Relaxed structures from a DFT study of an O vacancy near the interface of amorphous ZrO2 on amorphous SiO2

They can include metastable forms and reference structures, such as a clean host or a free molecule. Learned potentials proposed many of the starting structures, and made any amorphous part.

A periodic cell (O149Si35Zr40, charge +1, net moment 1 μB), relaxed in HSE06:
224
Lattice="11 0 0 0 11 0 0 0 24.5741" pbc="T T T"
O 7.024 3.679 0.116
Si 8.008 2.387 0.229
Zr 8.039 7.355 0.151
Zr 3.283 10.771 0.28
O 0.768 8.704 0.506
O 1.201 3.294 0.585
Zr 4.333 7.584 0.935
O 7.067 1.26 0.989
O 9.308 2.826 1.135
Zr 10.601 4.674 1.191
O 1.583 0.301 1.32
O 6.234 8.021 1.26
Zr 10.794 10.333 1.274
O 9.032 8.732 1.422
O 8.727 5.833 1.537
Zr 7.263 10.094 1.51
O 3.974 0.888 1.927
O 9.078 0.142 2.033
O 3.36 9.257 1.974
Zr 2.256 2.156 2.094
O 0.61 5.947 2.349
O 3.468 6.692 2.538
O 4.205 3.373 2.567
Zr 5.683 1.97 2.774
O 0.229 9.166 2.984
O 5.836 10.794 2.982
O 0.218 1.601 3.062
Zr 9.257 1.891 3.149
O 7.401 3.025 3.063
O 9.841 4.132 3.338
Zr 7.907 5.008 3.276
Zr 1.707 7.729 3.273
O 7.542 9.132 3.329
O 1.666 3.607 3.446
Zr 9.366 8.324 3.452
Zr 3.727 10.488 3.563
Zr 3.974 5.059 3.764
O 5.979 5.454 3.759
O 2.549 1.041 4.003
O 8.158 0.61 4.396
Zr 0.371 5.138 4.373
O 8.394 6.69 4.361
O 10.974 7.23 4.503
O 2.711 8.834 4.594
O 5.322 1.702 4.704
O 2.216 6.043 4.682
Zr 6.692 10.067 4.896
Zr 1.136 2.146 4.974
O 10.047 2.197 5.345
O 4.71 10.159 5.271
O 3.759 3.828 5.404
O 9.281 9.18 5.355
O 6.166 8.143 5.533
O 7.712 4.448 5.556
O 4.492 6.234 5.696
Zr 6.566 6.19 5.834
O 1.179 3.945 5.875
O 10.183 5.418 6.086
Zr 9.092 0.418 6.175
Zr 4.163 8.356 6.244
Zr 9.883 7.421 6.326
Zr 4.382 2.149 6.413
O 2.206 1.45 6.696
Zr 9.178 3.667 6.671
Zr 2.736 5.183 6.691
O 7.295 10.675 6.778
Zr 1.063 10.378 7.113
O 8.289 1.93 7.232
O 8.098 6.859 7.156
O 0.499 8.287 7.196
O 2.85 9.667 7.426
O 4.84 0.545 7.631
O 5.815 2.879 7.642
O 3.2 7.016 7.591
O 10.066 10.545 7.729
O 3.333 3.628 8.003
O 5.11 8.746 7.996
O 1.203 5.626 8.058
O 5.876 5.766 8.139
O 0.076 3.068 8.168
Zr 6.72 1.026 8.352
O 8.879 4.301 8.555
Zr 1.84 2.255 8.721
O 1.136 0.344 8.828
Zr 1.631 7.535 8.836
Zr 7.821 6.07 9.052
Zr 4.011 10.357 9.111
Zr 5.137 3.994 9.347
Zr 10.874 4.699 9.373
O 9.819 6.552 9.376
Zr 4.896 7.368 9.428
O 8.443 1.092 9.695
O 3.431 1.339 9.668
O 6.051 10.467 9.719
O 3.18 8.504 9.763
O 0.413 8.956 9.822
Zr 10.202 10.756 9.79
O 6.921 7.604 9.914
O 3.855 5.742 10.026
O 6.032 2.222 10.112
O 6.91 4.607 10.245
O 1.42 3.58 10.436
O 1.107 6.288 10.565
Zr 8.035 2.88 10.661
O 9.065 9.289 10.74
O 9.858 3.766 11.002
O 10.895 1.023 11.07
Zr 10.428 7.662 11.079
Zr 7.063 9.369 11.115
O 4.03 3.642 11.156
O 5.104 8.343 11.412
O 3.857 10.585 11.427
Zr 4.184 1.677 11.595
Zr 2.639 5.098 11.572
O 8.939 6.652 12.042
Zr 0.241 2.66 12.069
O 7.37 10.876 12.298
Si 4.178 9.301 12.355
O 2.36 1.907 12.521
O 7.972 2.384 12.531
O 0.405 7.771 12.755
O 5.522 1.606 13.014
O 7.259 8.216 13.134
Si 7.074 1.186 13.181
O 0.989 4.346 13.183
O 3.49 5.913 13.156
O 2.944 8.683 13.193
Si 8.384 7.059 13.479
O 5.22 9.753 13.546
O 0.274 1.836 13.889
Si 1.816 1.411 14.003
O 1.989 10.845 14.136
O 7.702 5.875 14.329
Si 0.069 7.585 14.313
Si 6.165 8.682 14.295
O 9.465 7.802 14.437
O 9.622 4.177 14.472
Si 4.319 6.062 14.536
Si 2.317 9.346 14.549
Si 0.218 4.574 14.637
O 5.353 7.327 14.559
O 7.479 0.912 14.716
O 5.048 4.629 14.761
O 0.418 6.144 14.911
O 2.727 2.155 15.083
O 0.968 8.663 15.092
Si 8.373 4.784 15.332
O 7.041 9.393 15.448
O 3.382 9.322 15.761
O 7.191 3.818 15.906
O 3.479 6.322 15.913
Si 7.644 10.859 15.912
O 0.659 3.85 16.008
Si 5.575 3.921 16.127
O 4.901 2.474 16.419
O 9.172 10.907 16.464
Si 3.359 2.01 16.563
O 9.061 5.491 16.606
O 3.09 0.524 17.099
O 0.274 1.426 17.058
O 6.762 0.289 17.186
Si 3.343 9.954 17.248
Si 0.863 2.937 17.319
O 5.053 4.834 17.377
Si 4.212 6.23 17.367
O 2.466 2.926 17.557
O 5.345 7.357 17.615
Si 9.98 0.648 17.664
O 4.737 9.84 17.979
Si 8.906 5.718 18.188
O 2.34 9.099 18.181
Si 6.16 10.398 18.371
O 9.129 1.789 18.47
O 3.117 6.521 18.52
O 7.614 6.563 18.497
O 0.137 3.457 18.676
O 10.183 6.525 18.73
O 7.026 9.07 18.706
Si 6.438 7.562 18.788
O 10.352 10.558 18.802
O 8.691 4.32 18.954
Si 2.585 7.89 19.241
Si 9.667 3.094 19.276
O 6.021 0.299 19.681
O 1.208 7.559 19.943
Si 10.667 7.211 20.097
O 5.877 7.202 20.266
Si 9.897 10.193 20.314
O 3.594 8.382 20.427
O 9.887 8.588 20.454
O 8.43 10.752 20.683
Si 7.023 0.497 20.908
O 9.651 2.881 20.898
O 7.199 2.079 21.079
O 10.464 6.163 21.327
Si 4.694 7.572 21.299
O 10.938 10.902 21.344
Si 8.356 2.858 21.876
O 3.948 6.268 21.904
O 6.299 10.929 22.228
O 7.797 4.323 22.254
O 5.363 8.477 22.493
Si 0.445 0.342 22.8
O 1.019 1.873 22.81
O 1.044 7.514 22.801
O 5.19 4.218 22.914
Si 10.67 6.597 22.872
O 2.592 4.116 23
Si 3.871 5.147 23.082
Si 6.098 9.718 23.237
O 1.732 10.289 23.155
O 8.567 2.076 23.301
Si 6.676 4.612 23.393
O 9.427 7.466 23.372
Si 1.966 2.817 23.743
Si 1.599 8.685 23.724
O 6.765 6.141 23.825
O 10.786 5.38 23.949
O 10.437 0.04 23.998
O 7.472 9.341 24.019
O 3.171 8.636 24.11
O 3.082 1.821 24.384
O 3.907 5.936 24.49
O 5.238 10.266 24.524

A periodic cell (O149Si35Zr40), relaxed in HSE06:
224
Lattice="11 0 0 0 11 0 0 0 24.5741" pbc="T T T"
O 7.051 3.688 0.108
Zr 8.026 7.383 0.132
Si 8.035 2.392 0.223
Zr 3.254 10.789 0.341
O 0.779 8.681 0.485
O 1.183 3.31 0.585
O 7.098 1.256 0.97
Zr 4.319 7.602 0.97
O 9.332 2.836 1.119
Zr 10.614 4.71 1.18
Zr 10.79 10.295 1.236
O 6.228 8.04 1.254
O 1.524 0.331 1.351
O 9.029 8.753 1.41
O 8.705 5.86 1.483
Zr 7.295 10.119 1.527
O 9.144 0.184 2.045
O 3.949 0.891 1.971
O 3.361 9.29 1.985
Zr 2.271 2.233 2.164
O 0.575 6.014 2.328
O 4.279 3.341 2.51
O 3.43 6.721 2.555
Zr 5.714 1.949 2.779
O 7.437 3.007 3.046
O 0.218 9.151 2.979
O 5.85 10.8 2.969
O 0.303 1.823 3.152
Zr 9.296 1.939 3.163
Zr 7.862 5.013 3.194
O 1.926 3.91 3.267
O 9.839 4.186 3.271
Zr 1.683 7.726 3.312
O 7.57 9.162 3.334
Zr 9.369 8.305 3.457
Zr 3.709 10.513 3.602
Zr 3.852 4.99 3.692
O 5.942 5.45 3.668
O 2.544 1.085 4.051
Zr 0.402 5.081 4.35
O 8.331 6.671 4.312
O 8.21 0.61 4.404
O 10.937 7.183 4.506
O 2.706 8.861 4.602
O 5.347 1.694 4.706
O 2.186 6.08 4.732
Zr 6.716 10.107 4.912
Zr 1.062 1.947 5.162
O 9.963 2.294 5.307
O 4.723 10.181 5.276
O 3.869 3.895 5.42
O 9.283 9.11 5.363
O 7.634 4.435 5.49
O 6.182 8.188 5.52
Zr 6.53 6.223 5.688
O 4.488 6.311 5.679
O 1.252 3.865 5.788
O 10.19 5.351 6.065
Zr 9.169 0.455 6.18
Zr 4.158 8.386 6.248
Zr 9.864 7.367 6.33
Zr 4.419 2.182 6.431
Zr 9.062 3.698 6.632
Zr 2.761 5.196 6.678
O 2.368 1.508 6.764
O 7.316 10.681 6.779
O 8.06 6.765 7.113
O 0.482 8.206 7.208
Zr 0.956 10.291 7.169
O 8.331 1.913 7.267
O 2.838 9.691 7.413
O 4.878 0.549 7.63
O 3.208 7.015 7.608
O 5.862 2.879 7.683
O 9.961 10.429 7.786
O 3.373 3.666 8.02
O 1.214 5.597 8.049
O 5.109 8.749 8
O 0.1 3.067 8.139
O 5.815 5.751 8.225
Zr 6.748 0.995 8.346
O 8.858 4.283 8.556
Zr 1.856 2.247 8.694
O 1.048 0.376 8.815
Zr 1.635 7.5 8.852
Zr 7.787 6.045 9.033
Zr 4.005 10.35 9.074
Zr 10.861 4.671 9.342
Zr 5.124 3.998 9.364
O 9.797 6.537 9.351
Zr 4.884 7.359 9.43
O 8.435 1.08 9.731
O 3.416 1.313 9.661
O 6.058 10.453 9.72
O 3.173 8.511 9.762
O 0.404 8.936 9.816
Zr 10.168 10.741 9.81
O 6.92 7.598 9.91
O 3.815 5.765 10.071
O 6.006 2.209 10.157
O 6.914 4.596 10.272
O 1.412 3.569 10.434
O 1.079 6.267 10.56
Zr 8.019 2.874 10.678
O 9.055 9.264 10.767
O 9.856 3.739 10.993
O 10.871 0.979 11.131
Zr 10.408 7.636 11.058
Zr 7.048 9.357 11.107
O 4.013 3.639 11.168
O 5.102 8.33 11.426
O 3.869 10.583 11.434
Zr 4.212 1.667 11.573
Zr 2.616 5.086 11.582
Zr 0.25 2.64 12.047
O 8.931 6.624 12.045
O 7.351 10.859 12.313
Si 4.176 9.297 12.356
O 2.372 1.896 12.512
O 7.954 2.378 12.551
O 0.393 7.749 12.739
O 5.507 1.591 13.039
O 7.248 8.197 13.14
Si 7.06 1.173 13.188
O 0.982 4.347 13.177
O 3.475 5.902 13.179
O 2.931 8.685 13.186
Si 8.376 7.043 13.475
O 5.206 9.736 13.565
O 0.292 1.858 13.897
Si 1.829 1.417 13.992
O 1.983 10.849 14.154
O 7.694 5.86 14.331
Si 0.06 7.572 14.295
Si 6.16 8.666 14.3
O 9.457 7.787 14.432
O 9.62 4.165 14.486
Si 4.311 6.049 14.547
Si 2.304 9.344 14.541
Si 0.217 4.564 14.629
O 5.349 7.313 14.582
O 7.475 0.901 14.725
O 5.047 4.618 14.778
O 0.409 6.136 14.909
O 2.747 2.153 15.078
O 0.954 8.655 15.076
Si 8.37 4.778 15.335
O 7.041 9.379 15.454
O 3.366 9.305 15.758
O 7.194 3.811 15.92
O 3.478 6.306 15.932
Si 7.65 10.843 15.91
O 0.67 3.854 16.006
Si 5.579 3.91 16.139
O 4.911 2.46 16.435
O 9.183 10.896 16.454
Si 3.366 1.999 16.558
O 9.05 5.502 16.606
O 0.28 1.425 17.045
O 3.092 0.514 17.096
O 6.787 0.273 17.197
Si 3.346 9.943 17.239
Si 0.872 2.934 17.309
O 5.058 4.821 17.393
Si 4.214 6.215 17.381
Si 9.987 0.647 17.65
O 2.474 2.915 17.554
O 5.343 7.344 17.636
O 4.749 9.834 17.957
Si 8.907 5.72 18.188
O 2.353 9.091 18.185
Si 6.166 10.386 18.374
O 9.137 1.79 18.454
O 3.119 6.507 18.535
O 7.613 6.552 18.521
O 0.148 3.451 18.669
O 10.183 6.535 18.72
O 7.021 9.057 18.727
Si 6.434 7.549 18.81
O 10.363 10.563 18.792
O 8.703 4.317 18.946
Si 2.592 7.882 19.246
Si 9.678 3.091 19.267
O 6.022 0.294 19.679
O 1.207 7.559 19.934
Si 10.664 7.221 20.089
O 5.872 7.187 20.286
Si 9.909 10.206 20.306
O 3.597 8.375 20.433
O 9.89 8.602 20.441
O 8.442 10.766 20.67
Si 7.03 0.504 20.901
O 9.662 2.88 20.887
O 7.21 2.087 21.055
O 10.45 6.179 21.317
Si 4.694 7.575 21.322
O 10.962 10.914 21.324
Si 8.364 2.861 21.864
O 3.948 6.278 21.938
O 7.8 4.324 22.236
O 6.309 10.951 22.222
O 5.368 8.506 22.487
Si 0.457 0.342 22.793
O 1.029 1.872 22.818
O 1.045 7.537 22.765
O 5.199 4.222 22.922
Si 10.667 6.625 22.86
O 2.603 4.117 23.023
Si 3.88 5.149 23.114
Si 6.079 9.754 23.247
O 1.742 10.293 23.155
O 8.576 2.079 23.285
Si 6.689 4.618 23.387
O 9.427 7.501 23.356
Si 1.618 8.684 23.709
Si 1.964 2.82 23.77
O 6.776 6.153 23.792
O 10.792 5.408 23.926
O 10.425 0.016 23.961
O 7.454 9.376 24.026
O 3.18 8.628 24.116
O 3.078 1.83 24.416
O 3.928 5.935 24.522
O 5.201 10.311 24.504

A periodic cell (O149Si35Zr40, charge -1, net moment 1 μB), relaxed in HSE06:
224
Lattice="11 0 0 0 11 0 0 0 24.5741" pbc="T T T"
O 7.057 3.675 0.099
Zr 8.034 7.376 0.144
Si 8.044 2.381 0.227
Zr 3.264 10.794 0.346
O 0.775 8.679 0.475
O 1.19 3.303 0.58
O 7.11 1.243 0.97
Zr 4.321 7.608 0.977
O 9.343 2.825 1.112
Zr 10.628 4.702 1.188
Zr 10.804 10.293 1.248
O 1.531 0.331 1.349
O 6.236 8.033 1.253
O 9.032 8.745 1.417
O 8.707 5.854 1.477
Zr 7.307 10.114 1.545
O 3.964 0.889 1.96
O 3.376 9.294 1.973
O 9.158 0.173 2.056
Zr 2.291 2.24 2.189
O 0.587 6.008 2.316
O 4.307 3.333 2.518
O 3.437 6.719 2.551
Zr 5.728 1.937 2.797
O 7.446 3.009 3.033
O 0.233 9.136 2.975
O 5.849 10.79 2.968
O 0.32 1.834 3.158
Zr 9.304 1.938 3.178
O 1.965 3.948 3.227
Zr 7.871 5.011 3.199
O 9.851 4.19 3.254
Zr 1.679 7.694 3.32
O 7.582 9.171 3.351
Zr 9.38 8.305 3.471
Zr 3.696 10.509 3.611
Zr 3.863 4.989 3.695
O 5.953 5.464 3.653
O 2.589 1.127 4.027
O 8.334 6.676 4.311
O 8.196 0.622 4.408
Zr 0.428 5.033 4.365
O 10.941 7.153 4.5
O 2.73 8.83 4.585
O 5.385 1.685 4.724
O 2.192 6.068 4.736
Zr 6.715 10.135 4.924
Zr 1.031 1.846 5.191
O 9.936 2.324 5.269
O 4.715 10.187 5.28
O 3.905 3.899 5.419
O 9.316 9.099 5.365
O 7.633 4.441 5.475
O 6.188 8.201 5.524
Zr 6.535 6.238 5.676
O 4.496 6.318 5.67
O 1.288 3.833 5.784
O 10.202 5.33 6.066
Zr 9.199 0.472 6.191
Zr 4.157 8.386 6.249
Zr 9.874 7.351 6.329
Zr 4.429 2.185 6.44
Zr 9.054 3.698 6.63
Zr 2.77 5.176 6.686
O 2.408 1.499 6.774
O 7.315 10.675 6.793
O 8.064 6.75 7.111
Zr 0.939 10.31 7.095
O 0.474 8.194 7.21
O 8.336 1.917 7.27
O 2.827 9.67 7.419
O 4.882 0.541 7.629
O 3.223 7.003 7.615
O 5.873 2.869 7.7
O 9.934 10.392 7.789
O 3.388 3.67 8.021
O 1.214 5.602 8.046
O 5.109 8.749 8.002
O 0.09 3.082 8.139
O 5.811 5.746 8.232
Zr 6.758 0.972 8.343
O 8.855 4.28 8.558
Zr 1.826 2.201 8.65
Zr 1.637 7.513 8.832
O 1.067 0.341 8.854
Zr 7.779 6.03 9.032
Zr 3.977 10.352 9.054
Zr 10.866 4.671 9.344
Zr 5.118 3.988 9.37
O 9.788 6.529 9.363
Zr 4.881 7.359 9.428
O 8.422 1.066 9.732
O 3.418 1.319 9.653
O 6.049 10.445 9.723
O 3.176 8.505 9.771
Zr 10.207 10.701 9.786
O 6.917 7.588 9.914
O 0.412 8.915 9.852
O 3.821 5.76 10.082
O 5.995 2.201 10.179
O 6.915 4.582 10.273
O 1.412 3.563 10.435
O 1.082 6.259 10.554
Zr 8.024 2.854 10.669
O 9.058 9.242 10.769
O 9.854 3.735 10.996
O 10.823 0.972 11.143
Zr 10.406 7.614 11.061
Zr 7.054 9.356 11.088
O 4.008 3.636 11.181
O 5.106 8.328 11.437
O 3.859 10.581 11.438
Zr 4.221 1.661 11.553
Zr 2.61 5.08 11.57
Zr 0.255 2.625 12.025
O 8.928 6.604 12.062
O 7.339 10.839 12.327
Si 4.173 9.296 12.354
O 2.372 1.878 12.508
O 7.945 2.365 12.549
O 0.397 7.713 12.75
O 5.497 1.579 13.047
O 7.245 8.19 13.145
Si 7.051 1.164 13.185
O 0.969 4.341 13.181
O 3.463 5.895 13.187
O 2.924 8.684 13.184
Si 8.371 7.037 13.482
O 5.19 9.731 13.58
O 0.292 1.86 13.896
Si 1.825 1.41 13.984
O 1.963 10.842 14.173
O 7.685 5.858 14.345
Si 0.057 7.55 14.302
Si 6.153 8.661 14.295
O 9.455 7.779 14.442
O 9.608 4.152 14.502
Si 4.304 6.045 14.545
Si 2.295 9.335 14.538
Si 0.208 4.547 14.627
O 5.344 7.306 14.586
O 7.472 0.898 14.727
O 5.043 4.614 14.784
O 0.394 6.117 14.931
O 2.745 2.141 15.076
O 0.953 8.635 15.081
Si 8.363 4.775 15.343
O 7.033 9.372 15.456
O 3.356 9.293 15.76
O 7.189 3.805 15.932
O 3.479 6.3 15.939
Si 7.643 10.836 15.905
O 0.662 3.838 16.01
Si 5.574 3.904 16.141
O 4.909 2.452 16.436
O 9.176 10.882 16.456
Si 3.365 1.989 16.552
O 9.035 5.504 16.616
O 0.28 1.407 17.046
O 3.102 0.506 17.102
O 6.782 0.266 17.197
Si 3.346 9.933 17.238
Si 0.87 2.917 17.306
O 5.052 4.807 17.401
Si 4.223 6.21 17.381
Si 9.984 0.632 17.648
O 2.472 2.901 17.552
O 5.37 7.324 17.626
O 4.751 9.811 17.953
Si 8.913 5.71 18.198
O 2.353 9.092 18.194
Si 6.164 10.375 18.371
O 9.136 1.776 18.453
O 3.137 6.514 18.541
O 7.631 6.547 18.563
O 0.151 3.43 18.672
O 10.197 6.517 18.725
O 7.026 9.049 18.725
Si 6.441 7.541 18.815
O 10.365 10.552 18.792
O 8.708 4.302 18.946
Si 9.68 3.074 19.269
Si 2.598 7.883 19.254
O 6.017 0.28 19.677
O 1.214 7.548 19.935
Si 10.671 7.209 20.094
O 5.862 7.185 20.283
Si 9.912 10.197 20.308
O 3.596 8.38 20.444
O 9.896 8.592 20.436
O 8.439 10.751 20.66
Si 7.029 0.491 20.899
O 9.663 2.864 20.887
O 7.214 2.074 21.046
O 10.454 6.171 21.321
Si 4.694 7.573 21.33
O 10.956 10.911 21.326
Si 8.363 2.847 21.866
O 3.947 6.273 21.936
O 7.799 4.312 22.227
O 6.313 10.938 22.219
O 5.379 8.498 22.487
Si 0.458 0.338 22.798
O 1.029 1.869 22.813
O 1.045 7.537 22.759
O 5.203 4.222 22.918
Si 10.669 6.622 22.867
O 2.607 4.113 23.02
Si 3.882 5.146 23.118
O 1.743 10.289 23.144
O 8.575 2.066 23.282
Si 6.09 9.746 23.253
Si 6.695 4.612 23.386
O 9.427 7.499 23.353
Si 1.621 8.684 23.705
Si 1.969 2.812 23.77
O 6.789 6.147 23.785
O 10.797 5.403 23.924
O 10.428 0.013 23.966
O 7.465 9.371 24.027
O 3.183 8.621 24.109
O 3.091 1.821 24.389
O 3.935 5.936 24.52
O 5.205 10.303 24.498

A periodic cell (O149Si35Zr40, charge -2, net moment 2 μB), relaxed in HSE06:
224
Lattice="11 0 0 0 11 0 0 0 24.5741" pbc="T T T"
O 7.057 3.662 0.087
Zr 8.03 7.371 0.142
Si 8.05 2.369 0.227
Zr 3.266 10.803 0.34
O 0.759 8.668 0.463
O 1.216 3.298 0.565
O 7.12 1.224 0.957
Zr 4.308 7.606 0.983
O 9.353 2.814 1.096
Zr 10.636 4.683 1.192
O 6.227 8.025 1.244
O 1.523 0.324 1.329
Zr 10.805 10.281 1.258
O 8.704 5.831 1.43
O 9.018 8.725 1.426
Zr 7.316 10.115 1.56
O 3.952 0.895 1.95
O 3.393 9.295 1.951
O 9.165 0.154 2.077
Zr 2.278 2.248 2.211
O 0.587 5.993 2.313
O 4.322 3.328 2.526
O 3.418 6.717 2.552
Zr 5.73 1.926 2.811
O 7.44 3.001 3.006
O 0.23 9.105 2.975
O 5.833 10.784 2.96
O 0.342 1.934 3.089
Zr 7.857 4.993 3.144
Zr 9.335 1.93 3.209
O 2.001 3.976 3.219
O 9.833 4.209 3.234
Zr 1.649 7.648 3.343
O 7.581 9.195 3.37
Zr 9.368 8.302 3.493
O 5.94 5.483 3.596
Zr 3.687 10.494 3.602
Zr 3.859 4.986 3.689
O 2.555 1.083 4.011
O 8.293 6.668 4.258
O 8.121 0.673 4.42
Zr 0.421 4.958 4.401
O 10.91 7.115 4.513
O 2.735 8.812 4.571
O 5.359 1.676 4.734
O 2.167 6.058 4.753
Zr 6.703 10.172 4.939
Zr 0.977 1.747 5.195
O 9.906 2.446 5.282
O 4.697 10.195 5.283
O 3.931 3.915 5.428
O 7.571 4.442 5.431
O 9.295 9.06 5.385
O 6.184 8.227 5.524
O 4.496 6.337 5.643
Zr 6.534 6.264 5.596
O 1.321 3.823 5.803
O 10.185 5.31 6.089
Zr 9.215 0.502 6.152
Zr 4.157 8.393 6.245
Zr 9.887 7.339 6.351
Zr 4.417 2.198 6.453
Zr 8.966 3.722 6.616
Zr 2.764 5.173 6.678
O 2.425 1.508 6.812
O 7.315 10.679 6.805
O 8.047 6.708 7.09
Zr 0.953 10.37 7.105
O 0.477 8.217 7.204
O 8.319 1.933 7.273
O 2.833 9.66 7.421
O 4.888 0.547 7.629
O 3.238 7.002 7.621
O 5.87 2.879 7.72
O 9.942 10.439 7.782
O 3.394 3.695 8.043
O 1.206 5.625 8.04
O 5.113 8.759 8.007
O 0.105 3.084 8.19
Zr 6.77 0.976 8.331
O 5.791 5.748 8.281
O 8.848 4.279 8.591
Zr 1.845 2.221 8.652
Zr 1.641 7.541 8.808
O 1.077 0.357 8.888
Zr 7.769 6.033 9.028
Zr 3.977 10.363 9.044
Zr 10.866 4.687 9.34
O 9.783 6.559 9.334
Zr 5.116 4 9.388
Zr 4.879 7.371 9.428
O 8.421 1.076 9.735
O 3.437 1.335 9.664
O 6.048 10.456 9.728
O 3.176 8.522 9.776
Zr 10.209 10.725 9.775
O 6.919 7.602 9.913
O 0.413 8.932 9.853
O 3.814 5.781 10.11
O 5.999 2.217 10.208
O 6.917 4.596 10.295
O 1.419 3.593 10.465
O 1.076 6.279 10.543
Zr 8.036 2.874 10.658
O 9.061 9.258 10.761
O 9.861 3.762 11.015
Zr 10.409 7.625 11.039
Zr 7.058 9.369 11.073
O 10.804 0.99 11.159
O 4.007 3.652 11.206
O 5.108 8.34 11.446
O 3.864 10.598 11.454
Zr 4.241 1.676 11.555
Zr 2.604 5.102 11.57
Zr 0.258 2.642 12.025
O 8.919 6.612 12.033
O 7.334 10.835 12.342
Si 4.173 9.308 12.357
O 2.377 1.882 12.514
O 7.96 2.367 12.543
O 0.392 7.683 12.745
O 5.509 1.591 13.066
O 7.239 8.188 13.137
Si 7.062 1.173 13.182
O 0.964 4.351 13.209
O 3.454 5.907 13.211
O 2.913 8.697 13.177
Si 8.362 7.03 13.454
O 5.178 9.731 13.6
O 0.295 1.877 13.908
Si 1.824 1.418 13.983
O 1.951 10.85 14.186
O 7.677 5.84 14.307
Si 0.047 7.537 14.295
Si 6.157 8.663 14.291
O 9.443 7.76 14.428
O 9.61 4.155 14.548
Si 2.277 9.337 14.529
Si 4.307 6.051 14.557
O 5.354 7.307 14.6
O 7.493 0.909 14.728
Si 0.211 4.548 14.652
O 5.042 4.617 14.799
O 0.388 6.121 14.962
O 2.748 2.136 15.086
O 0.931 8.64 15.066
Si 8.35 4.795 15.344
O 7.047 9.374 15.447
O 3.33 9.28 15.758
O 7.191 3.812 15.941
Si 7.658 10.836 15.895
O 0.669 3.843 16.039
O 3.5 6.307 15.965
Si 5.577 3.898 16.146
O 4.923 2.441 16.433
O 9.191 10.871 16.45
Si 3.38 1.979 16.553
O 8.972 5.581 16.611
O 0.3 1.392 17.046
O 3.136 0.497 17.113
O 6.799 0.258 17.194
Si 3.357 9.921 17.232
Si 0.888 2.902 17.317
O 5.05 4.782 17.419
Si 4.257 6.205 17.397
Si 10.002 0.615 17.643
O 2.49 2.886 17.562
O 5.447 7.278 17.623
O 4.778 9.765 17.911
Si 8.929 5.714 18.205
O 2.367 9.103 18.212
O 9.152 1.755 18.449
Si 6.175 10.356 18.355
O 3.188 6.54 18.562
O 0.176 3.398 18.693
O 7.686 6.549 18.693
O 10.242 6.486 18.714
O 7.047 9.041 18.723
Si 6.472 7.532 18.845
O 10.383 10.533 18.785
O 8.732 4.276 18.893
Si 9.692 3.055 19.264
Si 2.616 7.896 19.273
O 6.006 0.258 19.662
O 1.23 7.537 19.933
Si 10.688 7.19 20.091
O 5.846 7.199 20.293
Si 9.915 10.18 20.299
O 9.905 8.573 20.416
O 3.594 8.403 20.472
O 8.435 10.729 20.628
Si 7.027 0.471 20.881
O 9.654 2.861 20.88
O 7.216 2.053 21.022
O 10.462 6.157 21.316
O 10.939 10.902 21.327
Si 4.687 7.579 21.351
Si 8.352 2.833 21.859
O 3.939 6.271 21.934
O 7.781 4.296 22.209
O 6.319 10.918 22.201
O 5.385 8.489 22.504
O 1.038 7.535 22.748
Si 0.444 0.327 22.804
O 1.007 1.862 22.807
O 5.196 4.218 22.913
Si 10.669 6.61 22.868
O 2.604 4.103 22.995
Si 3.873 5.139 23.117
O 1.73 10.279 23.131
O 8.565 2.053 23.27
O 9.418 7.483 23.338
Si 6.096 9.745 23.26
Si 6.69 4.604 23.382
Si 1.614 8.679 23.702
Si 1.973 2.798 23.753
O 6.785 6.139 23.773
O 10.806 5.392 23.917
O 7.471 9.373 24.029
O 10.413 10.998 23.968
O 3.176 8.612 24.098
O 3.106 1.795 24.321
O 3.921 5.926 24.517
O 5.202 10.313 24.484
